We ran transition-state theory on optB88-vdW//r2SCAN+rVV10 on bis(tert-butylimido)bis(dimethylamido)molybdenum adsorbed on OH-terminated amorphous SiO₂ (4.1 OH nm⁻²) (cell footprint 1.45 nm²) (remark: not checked against measurements; one patch of a glass that a learned potential made; the slab has a lower form) and found that its Arrhenius activation energy of molecular desorption at 250 °C is 1.51 eV, its log10 k_des (k_des in s⁻¹) for desorption of the intact molecule at 150 °C is 3.1, its log10 k_des (k_des in s⁻¹) for desorption of the intact molecule at 250 °C is 6.6, its log10 k_des (k_des in s⁻¹) for desorption of the intact molecule at 350 °C is 8.9 and its log10 k_des (k_des in s⁻¹) for desorption of the intact molecule at 450 °C is 10.6.